compound & symmetry & case & functional & remark & substitution energy [eV] \\
\hline
K$_{2}$Te$_{3}$ & Pnma & S-for-Te substitution (6-fold site), 1 of 24 replaced & hybrid DFT (HSE06) & - & 0.31 \\
Hg$_{5}$O$_{4}$Br$_{2}$ & Ibam & Al-for-Hg substitution (site 1 of 3), 1 of 20 replaced & hybrid DFT (HSE06) & - & -5.49 \\
orthorhombic HgO & - & Co-for-Hg substitution, 1 of 16 replaced & DFT (r2SCAN) & doubtful: it includes the strain energy of another functional's geometry & -0.58 \\
Cu$_{2}$La$_{2}$O$_{5}$ & Pbam & Nb-for-La substitution, 1 of 8 replaced & DFT-PBEsol & - & 2.27 \\